DFT results

Calculations on HoPaO₄ in P4/mmm with r²SCAN (remark: 4f levels left out) yield a calculated band gap Eg of 2.8 eV.